- amorphous SiO2 with 4.1 OH/nm², HfCl4 adsorbed on a full inhibitor layer of 1,3-diisopropylimidazol-2-ylidene (bound by IiPr + H* → C9H17N2*; 0.7 per nm²), 1.45 nm² supercell: transition-state theory on HSE06-D3(BJ)//r2SCAN+rVV10 (remark: not checked against measurements; one patch of a glass that a learned potential made; the slab has a lower form; with estimated vibrations) activation energy for molecular desorption from the Arrhenius equation at 250 °C 2.53 eV, log10 of the rate constant for non-dissociative desorption in s⁻¹ at 150 °C -12.2, log10 of the rate constant for non-dissociative desorption in s⁻¹ at 250 °C -6.4, log10 of the rate constant for non-dissociative desorption in s⁻¹ at 350 °C -2.5